Relaxed structures from a DFT study of the aqueous cleavage of the Ge-Ge bond of GeH2(GeH3)-GeH3 (a cluster model of germanium) by HF2⁻; 1 further explicit water

They can include metastable forms and fragments. Learned potentials proposed many of the starting structures.

The reactants' complex (2 F, 3 Ge, 11 H and 1 O atoms, charge -1, singlet), relaxed in B3LYP-D4 in a continuum of water:
17
pbc="F F F"
Ge 2.014 1.646 1.222
Ge -0.215 0.707 1.508
Ge -0.238 -1.641 0.86
F -2.14 -0.212 -2.009
F -2.462 -2.448 -2.441
O 0.237 0.855 -2.392
H 2.497 1.45 -0.231
H 2.046 3.157 1.539
H 3.019 0.938 2.156
H -1.232 1.509 0.668
H -0.639 0.835 2.99
H -1.67 -2.214 0.835
H 0.589 -2.465 1.871
H 0.39 -1.832 -0.534
H -2.31 -1.41 -2.236
H 0.759 0.688 -1.594
H -0.645 0.437 -2.213

The products' complex (2 F, 3 Ge, 11 H and 1 O atoms, charge -1, singlet), relaxed in B3LYP-D4 in a continuum of water:
17
pbc="F F F"
Ge -1.274 0.231 1.657
Ge -1.758 0.186 -0.724
Ge 2.367 1.132 -0.358
F -1.88 2.12 -0.903
F -1.652 -1.87 -0.591
O 0.824 -2.741 -0.489
H -2.432 -0.428 2.44
H -1.093 1.667 2.197
H 0.008 -0.567 1.969
H -3.203 0.006 -1.221
H -0.633 0.112 -1.768
H 1.2 1.938 0.234
H 3.685 1.9 -0.148
H 2.462 -0.229 0.354
H -0.11 -2.406 -0.521
H 2.137 0.91 -1.863
H 1.352 -1.961 -0.264
